{"formula": "(0 0 1)-oriented pyrite-type RuTe₂ surface", "case": "12.9 Å film", "xc": "PBE", "specific surface energy [J m⁻²]": 0.8}
{"formula": "(1 1 0)-oriented LuReNiAl surface", "sg": "#216", "case": "6.7 Å film", "xc": "PET-OMat-S (machine-learned potential)", "specific surface energy [J m⁻²]": 1.3}
{"formula": "(1 1 1)-oriented Ta₃Cu surface", "sg": "#221", "case": "9.3 Å film", "xc": "PBE", "remark": "doubtful: it includes the strain energy of another functional's geometry", "specific surface energy [J m⁻²]": 2.3}
{"formula": "(112̄0)-oriented NiAl₆ surface", "sg": "#166", "case": "5.6 Å film", "xc": "PBEsol", "specific surface energy [J m⁻²]": 1.3}
{"formula": "BaSrPI", "sg": "R3m", "case": "(11-20) surface, 9.2 Å film", "xc": "LDA", "remark": "doubtful: it includes the strain energy of another functional's geometry", "specific surface energy [J m⁻²]": 0.7}
{"formula": "BaSnS2", "sg": "P21/c", "case": "(010) surface, 12.0 Å film", "xc": "PBEsol", "specific surface energy [J m⁻²]": 0.2}
{"formula": "(0 0 1)-oriented baddeleyite-type TiO₂ surface", "case": "9.9 Å film", "xc": "LDA+U", "remark": "doubtful: it includes the strain energy of another functional's geometry", "specific surface energy [J m⁻²]": 1.7, "measured": "TiO2 (rutile, P42/mnm): mean surface energy = 2.2 J/m² (anhydrous surface)"}
{"formula": "MgCd2ZnS4", "sg": "Cm", "case": "(010) surface, 6.0 Å film", "xc": "PBEsol+D3", "remark": "doubtful: it includes the strain energy of another functional's geometry", "specific surface energy [J m⁻²]": 0.7}
{"formula": "(112̄0)-oriented SnHfGe₂ surface", "sg": "#160", "case": "8.7 Å film", "xc": "PBE", "remark": "doubtful: the cells may differ in a second way, such as a distortion that only some of them made, so their differences needn't come from the stated change", "specific surface energy [J m⁻²]": -0.2}
{"formula": "(1 1 0)-oriented cubic GaN surface", "case": "8.0 Å film", "xc": "LDA", "specific surface energy [J m⁻²]": 2.2}
{"formula": "(112̄0)-oriented Hg₃SeTe₂ surface", "sg": "#156", "case": "4.5 Å film", "xc": "PBEsol", "specific surface energy [J m⁻²]": 0.1}
{"formula": "(112̄0)-oriented BaPbH₆ surface", "sg": "#166", "case": "7.2 Å film", "xc": "PBE+D3(BJ)", "remark": "doubtful: it includes the strain energy of another functional's geometry", "specific surface energy [J m⁻²]": 0.3}